Computed values

When C-for-Si substitution at the (101) twin interface in TiSi₂ with the C54 structure (one solute per 0.80 nm² of boundary, lattice parameters ordered a < b < c) is calculated with r²SCAN (remark: not checked against measurements; the solute relaxes over 1 Å off that site), the segregation energy from a substitutional site in bulk TiSi2 (negative if bound) (most stable site) is -1.58 eV.